According to HSE06-D3(BJ)//r²SCAN+rVV10, the reaction O-[C4H12NSi]* + Ta(NMe2)5 → O-Ta(NMe2)4* + [C4H12NSi]NMe2 (Ta(NMe2)5 = pentakis(dimethylamido)tantalum) at a full inhibitor layer of bis(dimethylamino)dimethylsilane (bound by SiMe2(NMe2)2 + H* → SiC4H12N* + C2H7N; 2.1 per nm²), less one molecule per cell, on a-SiO<sub>2</sub> with a surface OH coverage of 4.1 per nm² (surface cell area 1.45 nm²) (remark: not checked against measurements; one patch of a glass that a learned potential made; the reference layer relaxed to a lower form; the slab has a lower form) has an E(adsorbed products) − E(separated reactants) of 0.24 eV and a reaction energy to the fully separated products, referenced to the separated reactants of -0.11 eV.
According to rev-vdW-DF2, the reaction Ru(C6H6)* + O* → Ru(cyclo[CCHCHCHCHCH])* + OH* on Ru(10-11) (remark: this method puts whole depositions too far uphill) has a Δ<sub>r</sub>E for separately adsorbed species of 0.28 eV.
According to rev-vdW-DF2, *HCOOH → *HCOO + *H on Mo(110) predosed with bromine to 5.3 atoms nm⁻² (supercell area of 1.12 nm²) (remark: not checked against measurements; the layer rearranges into a higher form than its reference, and a lower one may exist) has a Δ<sub>r</sub>E for separately adsorbed species of -1.08 eV.
At the RPBE//rev-vdW-DF2 level, loss of one I atom from adsorbed SiBr<sub>2</sub>I to the surface, forming SiBr<sub>2</sub>* and I*, on Si-terminated MoSi<sub>2</sub>(112) in the tetragonal phase (remark: not checked against measurements) shows a Δ<sub>r</sub>E for separately adsorbed species of -0.30 eV.